LAK on r2SCAN geometries gives an O atom (bonded to 1 Ga and 2 Zn; 3.54 Å from the defect) at interstitial H (charge -1; as a hydroxyl; nearest metals Ga at 2.4 Å, Ga at 2.6 Å, Zn at 2.6 Å, Zn at 2.8 Å and Zn at 3.0 Å) in amorphous GaZnO_x (Ga/Zn = 1/2) (remark: such values missed their lab check; a learned potential made the glass; metals trap two of the electrons, and in HSE06 such forms are almost never as stable as charge +1) a ¹⁷O quadrupole coupling constant (C_Q) of 4.07 MHz.
r2SCAN meta-GGA predicts that an O atom (bonded to 2 In and 1 Ga; 3.42 Å from the defect) at an O vacancy (charge +2; the missing O was bonded to 2 Ga and 1 Zn; nearest metals Ga at 2.0 Å, Zn at 2.5 Å, Zn at 3.1 Å, Ga at 3.2 Å and Zn at 3.4 Å) in amorphous multicomponent oxide with In, Ga and Zn cations in a mole ratio of 1:3:6 (remark: such values missed their lab check; a learned potential made the glass; includes a lasting rearrangement of the glass) has a ¹⁷O quadrupole coupling constant (C_Q) of 3.16 MHz and an EFG asymmetry parameter η of 0.72.
LAK on r2SCAN geometries gives an O atom (bonded to 2 In and 1 Ga; 3.47 Å from the defect) at interstitial H (charge -1; as a hydroxyl; nearest metals Ga at 2.3 Å, In at 2.6 Å, In at 2.7 Å, Ga at 2.7 Å and Ga at 2.7 Å) in amorphous InGaO_x (In/Ga = 1/1) (remark: such values missed their lab check; a learned potential made the glass; metals trap two of the electrons, and in HSE06 such forms are almost never as stable as charge +1; includes a lasting rearrangement of the glass) a ¹⁷O quadrupole coupling constant (C_Q) of 2.73 MHz.
r2SCAN meta-GGA predicts that an O atom (bonded to 2 In and 1 Zn; 3.99 Å from the defect) at interstitial H (charge -1; as H on metal; nearest metals Zn at 1.6 Å, Zn at 2.4 Å, Zn at 2.4 Å, Zn at 2.7 Å and Zn at 3.2 Å) in amorphous InZnO_x (In/Zn = 1/3) (remark: such values missed their lab check; a learned potential made the glass; usually not the lowest form at this charge; includes a lasting rearrangement of the glass) has a ¹⁷O quadrupole coupling constant (C_Q) of 4.81 MHz and an EFG asymmetry parameter η of 0.14.
LAK on r2SCAN geometries predicts that an O atom (bonded to 1 Ga and 2 Zn; 2.86 Å from the defect) at an O vacancy with one H 4.0 Å away (charge -1; as H on metal; the missing O was bonded to 1 In, 1 Ga and 1 Zn; the metals nearest to the vacant site are Ga at 1.4 Å, In at 1.7 Å, Zn at 2.2 Å, Zn at 3.3 Å and In at 3.5 Å) in amorphous InGaZnO4 (remark: such values missed their lab check; a learned potential made the glass; metals trap two of the electrons, and in HSE06 such forms are almost never as stable as charge +1) has a ¹⁷O quadrupole coupling constant (C_Q) of 5.35 MHz.
r2SCAN meta-GGA predicts that an O atom (bonded to 2 In and 1 Ga; 3.54 Å from the defect) at an O vacancy (charge 0; the missing O was bonded to 3 In and 1 Ga; nearest metals In at 2.0 Å, In at 2.1 Å, In at 2.1 Å, Ga at 2.3 Å and Ga at 4.0 Å) in amorphous InGaO_x (In/Ga = 2/1) (remark: such values missed their lab check; a learned potential made the glass; it may ionize in a larger cell) has a ¹⁷O quadrupole coupling constant (C_Q) of 4.97 MHz and an EFG asymmetry parameter η of 0.13.
HSE06 on r2SCAN geometries gives an O atom (bonded to 2 In and 1 Ga; 2.39 Å from the defect) at interstitial H (charge -1; as H on metal; nearest metals In at 1.8 Å, Ga at 1.9 Å, Ga at 2.3 Å, In at 2.6 Å and Ga at 3.7 Å) in amorphous multicomponent oxide with In, Ga and Zn cations in a mole ratio of 3:2:1 (remark: such values missed their lab check; a learned potential made the glass; usually not the lowest form at this charge; includes a lasting rearrangement of the glass) a ¹⁷O quadrupole coupling constant (C_Q) of 4.47 MHz.
HSE06 on r2SCAN geometries predicts that an O atom (bonded to 2 In and 2 Zn; 3.34 Å from the defect) at an O vacancy holding one H (charge -1; as H on metal; the missing O was bonded to 2 In and 2 Zn; nearest metals In at 1.7 Å, In at 2.0 Å, Zn at 2.3 Å, Zn at 2.9 Å and Ga at 3.6 Å) in amorphous multicomponent oxide with In, Ga and Zn cations in a mole ratio of 5:1:3 (remark: such values missed their lab check; a learned potential made the glass; it may ionize in a larger cell; metals trap two of the electrons, and in HSE06 such forms are almost never as stable as charge +1) has a ¹⁷O quadrupole coupling constant (C_Q) of 2.75 MHz.
HSE06 on r2SCAN geometries gives an O atom (bonded to 3 In and 1 Zn; 3.82 Å from the defect) at an O vacancy (charge +2; the missing O was bonded to 3 In and 1 Zn; nearest metals In at 2.3 Å, In at 2.5 Å, In at 2.6 Å, In at 2.8 Å and Zn at 2.9 Å) in amorphous InZnO_x (In/Zn = 2/1) (remark: such values missed their lab check; a learned potential made the glass; includes a lasting rearrangement of the glass) a ¹⁷O quadrupole coupling constant (C_Q) of 2.64 MHz.
LAK on r2SCAN geometries predicts that an O atom (bonded to 3 In and 1 Zn; 3.37 Å from the defect) at an O vacancy (charge 0; the missing O was bonded to 3 In and 1 Zn; nearest metals In at 2.0 Å, In at 2.1 Å, Zn at 2.5 Å, In at 2.7 Å and Zn at 2.9 Å) in amorphous In-Ga-Zn oxide (In:Ga:Zn = 3:1:1) (remark: such values missed their lab check; a learned potential made the glass; it may ionize in a larger cell; the sign means little, as η is near 1) has a ¹⁷O quadrupole coupling constant (C_Q) of 1.27 MHz.
LAK on r2SCAN geometries predicts that an O atom (bonded to 2 In and 2 Zn; 3.02 Å from the defect) at an O vacancy with one H 2.6 Å away (charge -1; as H on metal; the missing O was bonded to 2 In and 2 Zn; the metals nearest to the vacant site are In at 1.6 Å, In at 1.9 Å, Zn at 2.6 Å, Zn at 2.7 Å and Zn at 2.9 Å) in amorphous multicomponent oxide with In, Ga and Zn cations in a mole ratio of 5:1:6 (remark: such values missed their lab check; a learned potential made the glass; it may ionize in a larger cell; metals trap two of the electrons, and in HSE06 such forms are almost never as stable as charge +1) has a ¹⁷O quadrupole coupling constant (C_Q) of -1.86 MHz.
r2SCAN meta-GGA gives an O atom (bonded to 1 In and 3 Zn; 3.44 Å from the defect) at an O vacancy (charge 0; the missing O was bonded to 1 Ga and 2 Zn; nearest metals Ga at 1.5 Å, Zn at 1.7 Å, Zn at 2.2 Å, Zn at 3.1 Å and Zn at 3.2 Å) in amorphous multicomponent oxide with In, Ga and Zn cations in a mole ratio of 1:1:4 (remark: such values missed their lab check; a learned potential made the glass) a ¹⁷O quadrupole coupling constant (C_Q) of 3.66 MHz and an EFG asymmetry parameter η of 0.88.
HSE06 on r2SCAN geometries gives an O atom (bonded to 2 Ga; 3.47 Å from the defect) at interstitial H (charge -1; as H on metal; nearest metals Ga at 1.5 Å, Ga at 2.2 Å, Ga at 2.7 Å, Ga at 2.8 Å and Ga at 2.9 Å) in amorphous Ga2O3 (remark: such values missed their lab check; a learned potential made the glass; usually not the lowest form at this charge; the sign means little, as η is near 1) a ¹⁷O quadrupole coupling constant (C_Q) of -5.62 MHz.
r2SCAN meta-GGA predicts that an O atom (bonded to 3 Ga; 3.24 Å from the defect) at an O vacancy (charge +2; the missing O was bonded to 2 In, 1 Ga and 1 Zn; nearest metals In at 2.0 Å, Zn at 2.0 Å, In at 2.4 Å, Ga at 2.6 Å and Ga at 3.6 Å) in amorphous multicomponent oxide with In, Ga and Zn cations in a mole ratio of 2:3:1 (remark: such values missed their lab check; a learned potential made the glass) has a ¹⁷O quadrupole coupling constant (C_Q) of 5.53 MHz and an EFG asymmetry parameter η of 0.21.
LAK on r2SCAN geometries gives an O atom (bonded to 1 Ga and 2 Zn; to 1 In, 1 Ga and 2 Zn without the defect; 3.08 Å from the defect) at an O vacancy (charge 0; the missing O was bonded to 1 In, 1 Ga and 1 Zn; nearest metals Ga at 1.7 Å, In at 1.8 Å, Zn at 1.9 Å, Ga at 3.7 Å and In at 4.0 Å) in amorphous In-Ga-Zn oxide (In:Ga:Zn = 1:2:1) (remark: such values missed their lab check; a learned potential made the glass) a ¹⁷O quadrupole coupling constant (C_Q) of 4.61 MHz.
HSE06 on r2SCAN geometries predicts that an O atom (bonded to 1 In and 2 Ga; 2.78 Å from the defect) at interstitial H (charge +1; as a hydroxyl; nearest metals Zn at 2.4 Å, Zn at 2.5 Å, Zn at 2.7 Å, Zn at 2.8 Å and Ga at 3.1 Å) in amorphous multicomponent oxide with In, Ga and Zn cations in a mole ratio of 3:1:2 (remark: such values missed their lab check; a learned potential made the glass; the sign means little, as η is near 1) has a ¹⁷O quadrupole coupling constant (C_Q) of 4.84 MHz.
r2SCAN meta-GGA predicts that an O atom (bonded to 3 Ga; 2.70 Å from the defect) at interstitial H (charge -1; as H on metal; nearest metals Ga at 1.6 Å, Zn at 1.8 Å, Ga at 3.0 Å, Ga at 3.1 Å and Ga at 3.2 Å) in amorphous GaZnO_x (Ga/Zn = 2/1) (remark: such values missed their lab check; a learned potential made the glass; usually not the lowest form at this charge; includes a lasting rearrangement of the glass) has a ¹⁷O quadrupole coupling constant (C_Q) of 6.83 MHz and an EFG asymmetry parameter η of 0.04.
r2SCAN meta-GGA gives an O atom (bonded to 4 In; 3.72 Å from the defect) at interstitial H (charge -1; as H on metal; nearest metals Zn at 1.8 Å, In at 1.9 Å, In at 2.3 Å, Zn at 2.8 Å and Zn at 3.2 Å) in amorphous InZnO_x (In/Zn = 1/2) (remark: such values missed their lab check; a learned potential made the glass; usually not the lowest form at this charge; includes a lasting rearrangement of the glass) a ¹⁷O quadrupole coupling constant (C_Q) of -0.63 MHz and an EFG asymmetry parameter η of 0.65.
LAK on r2SCAN geometries predicts that an O atom (bonded to 2 In and 1 Ga; 2.97 Å from the defect) at an O vacancy with one H 3.7 Å away (charge -1; as H on metal; the missing O was bonded to 1 In, 1 Ga and 1 Zn; the metals nearest to the vacant site are In at 2.2 Å, In at 2.6 Å, Ga at 3.3 Å, Zn at 3.6 Å and Ga at 3.8 Å) in amorphous In-Ga-Zn oxide (In:Ga:Zn = 2:1:1) (remark: such values missed their lab check; a learned potential made the glass; it may ionize in a larger cell; metals trap two of the electrons, and in HSE06 such forms are almost never as stable as charge +1; includes a lasting rearrangement of the glass) has a ¹⁷O quadrupole coupling constant (C_Q) of 5.26 MHz.
HSE06 on r2SCAN geometries gives an O atom (neighbours Zn at 1.85 Å (which has 4 O), Zn at 1.94 Å (5 O), In at 2.16 Å (4 O); 3.3 Å from the defect) at an O vacancy holding one H (charge -1; as H on metal; the missing O was bonded to 3 In; nearest metals In at 2.1 Å, In at 2.6 Å, In at 2.6 Å, Ga at 2.6 Å and Ga at 3.1 Å) in amorphous multicomponent oxide with In, Ga and Zn cations in a mole ratio of 2:1:3 (remark: such values missed their lab check; a learned potential made the glass; the structure isn't a minimum in HSE06; it may ionize in a larger cell; metals trap two of the electrons, and in HSE06 such forms are almost never as stable as charge +1) a ¹⁷O quadrupole coupling constant (C_Q) of 4.26 MHz and an EFG asymmetry parameter η of 0.74.
r2SCAN with semicore states predicts that an O atom (bonded to 1 Ga and 3 Zn at 1.88 to 2.19 Å) in amorphous Ga-Zn oxide (Ga:Zn = 1:1) (defect-free, quenched sample 4) (remark: such values missed their lab check; a learned potential made the glass) has a ¹⁷O quadrupole coupling constant (C_Q) of -3.27 MHz.
HSE06 on r2SCAN geometries predicts that an O atom (bonded to 1 In, 1 Ga and 1 Zn; to 3 In and 1 Ga without the defect; 2.33 Å from the defect) at an O vacancy with one H 4.1 Å away (charge -1; as H on metal; the missing O was bonded to 3 In and 1 Ga; the metals nearest to the vacant site are In at 1.6 Å, In at 1.7 Å, In at 2.5 Å, In at 3.3 Å and In at 3.4 Å) in amorphous multicomponent oxide with In, Ga and Zn cations in a mole ratio of 4:1:1 (remark: such values missed their lab check; a learned potential made the glass; it may ionize in a larger cell; metals trap two of the electrons, and in HSE06 such forms are almost never as stable as charge +1) has a ¹⁷O quadrupole coupling constant (C_Q) of 2.94 MHz.
r2SCAN meta-GGA gives an O atom (bonded to 2 Ga; 3.14 Å from the defect) at an O vacancy holding one H (charge -1; as H on metal; the missing O was bonded to 3 Ga; nearest metals Ga at 1.6 Å, Ga at 1.7 Å, Ga at 2.1 Å, Ga at 3.2 Å and Ga at 3.6 Å) in amorphous Ga-Zn oxide (Ga:Zn = 5:1) (remark: such values missed their lab check; a learned potential made the glass; metals trap two of the electrons) a ¹⁷O quadrupole coupling constant (C_Q) of 5.51 MHz and an EFG asymmetry parameter η of 0.75.
HSE06 on r2SCAN geometries gives an O atom (bonded to 1 Ga and 2 Zn; 3.16 Å from the defect) at an O vacancy holding one H (charge -1; as H on metal; the missing O was bonded to 2 Ga and 1 Zn; nearest metals Ga at 1.6 Å, Zn at 1.7 Å, Ga at 1.9 Å, Ga at 2.9 Å and Zn at 3.4 Å) in amorphous In-Ga-Zn oxide (In:Ga:Zn = 1:3:2) (remark: such values missed their lab check; a learned potential made the glass; it may ionize in a larger cell; metals trap two of the electrons, and in HSE06 such forms are almost never as stable as charge +1; the sign means little, as η is near 1) a ¹⁷O quadrupole coupling constant (C_Q) of 4.35 MHz.